Calculated properties

At the r²SCAN level, the (100) surface of ZrRu3C [Pm-3m] shows a surface energy of 2.58 J/m2.
At the r2SCAN+rVV10 level, the alpha-Ta2SrO6 (001) surface (remark: perhaps lowered by a distortion) shows a surface energy of 1.17 J/m2.
At the DFT-LDA level, the Ti2Si (111) surface [I4/mcm, No. 140] shows a surface energy of 2.64 J/m2.
At the r2SCAN+rVV10 level, the (0001) surface of Sc3TiO6 [R-3] (remark: may be polar) shows a surface energy of 1.57 J/m2.
At the r²SCAN level, the (10-10) surface of Al4GeC4 [P63mc] shows a surface energy of 1.81 J/m2.
At the r²SCAN level, the (110) surface of Fe6Ga2B [Fm-3m] shows a surface energy of 2.04 J/m2.
According to r²SCAN, the (001) surface of La27CrIr17 [P1] has a surface energy of 0.84 J/m2.
According to r²SCAN, the Ga7AgBa2 (111) surface [P-4m2, No. 115] has a surface energy of 0.79 J/m2.